First-principles data

PBEsol ΔSCF on r²SCAN+rVV10 geometries gives a Cl atom (in AlCl2; bonded to Al, and to Ru of the surface) of reacted AlCl3 (split into AlCl2 (on Ru) and Cl (on Ru)) on bare Ru(0001) (coverage 0.99 per nm²) (remark: its lab check passed, but had no case like this; other products may be lower) a core-level Cl 2p3/2 binding energy (from the Fermi level, calibrated to one measured line) of 198.56 eV.
PBEsol ΔSCF on r²SCAN+rVV10 geometries gives a Cl atom (in C3H7Cl2Si; bonded to Si; one of 2 alike) of the adsorbed product of the step O-H* + Si(nPr)Cl3 → O-Si(nPr)Cl2* + HCl on am-SiO2 with a surface OH concentration of 4.1 per nm² (adsorbate coverage of 0.69 per nm²) (remark: its lab check passed, but had no case like this; one small patch, and a learned potential made the glass; the surface is metastable, as it has a lower form; the product may have lower forms) a core-level Cl 2p3/2 binding energy (from the vacuum level of the adsorbate-free surface, calibrated to one measured line) of 205.72 eV.
r²SCAN ΔSCF on r²SCAN+rVV10 geometries predicts that a Cl atom (bonded to Mo, and to Al of the surface; one of 2 alike) of intact adsorbed MoOCl4 on bare alpha-Al2O3 (0001) (adsorbate coverage of 0.73 per nm²) (remark: its lab check passed, but had no case like this; partly dissociated, with a bond stretched by over 18%; a bond of the surface opens) has a core-level Cl 2p3/2 binding energy (from the vacuum level of the adsorbate-free surface, calibrated to one measured line) of 204.45 eV.
RPBE ΔSCF on r²SCAN+rVV10 geometries gives a Cl atom (bonded to 2 Ru and Al of the surface; one of 3 alike) of reacted GeCl4 (split into ClGe (on Ru) and 3 × Cl (on Al and Ru)) on clean RuAl(110) (adsorbate coverage of 1.00 per nm²) (remark: its lab check passed, but had no case like this; other products may be lower) a core-level Cl 2p3/2 binding energy (from the Fermi level, calibrated to one measured line) of 198.94 eV.
RPBE ΔSCF on r²SCAN+rVV10 geometries gives a Cl atom (bonded to Mo, and to 2 Mo of the surface; one of 2 alike) of intact adsorbed MoCl5 on Mo(110)-(2×1) with 0.5 ML of O in threefold hollow sites (adsorbate coverage of 0.89 per nm²) (remark: its lab check passed, but had no case like this; partly dissociated, with a bond stretched by over 18%; at best metastable, as a reacted form is lower) a core-level Cl 2p3/2 binding energy (from the Fermi level, calibrated to one measured line) of 199.03 eV.
r²SCAN ΔSCF on r²SCAN+rVV10 geometries gives a Cl atom (in Cl2HMoO; bonded to Mo; one of 2 alike) of reacted MoO2Cl2 (split into Cl2HMoO (with H from the slab, on Si) and O (on Si)) on Si(100)-(2×1), with one H on each dimer atom (coverage 0.85 per nm²) (remark: its lab check passed, but had no case like this; other products may be lower; less sure, as electrons probably drifted into a level that the hole pulls down) a core-level Cl 2p3/2 binding energy (from the vacuum level of the adsorbate-free surface, calibrated to one measured line) of 203.69 eV.
r²SCAN ΔSCF on r²SCAN+rVV10 geometries gives a Cl atom (bonded to 3 Ir of the surface) of reacted SiMeCl3 (split into CH3Cl2Si (on Ir) and Cl (on Ir)) on bare (111)-oriented iridium surface (adsorbate coverage of 0.98 per nm²) (remark: its lab check passed, but had no case like this; other products may be lower) a core-level Cl 2p3/2 binding energy (from the Fermi level, calibrated to one measured line) of 198.75 eV.
r²SCAN ΔSCF on r²SCAN+rVV10 geometries gives a Cl atom (bonded to Mo, and to In of the surface) of intact adsorbed MoO2Cl2 on bare amorphous InGaZnO4 (coverage 0.86 per nm²) (remark: its lab check passed, but had no case like this; one small patch, and a learned potential made the glass; partly dissociated, with a bond stretched by over 18%; at best metastable, as a reacted form is lower) a core-level Cl 2p3/2 binding energy (from the vacuum level of the adsorbate-free surface, calibrated to one measured line) of 204.86 eV.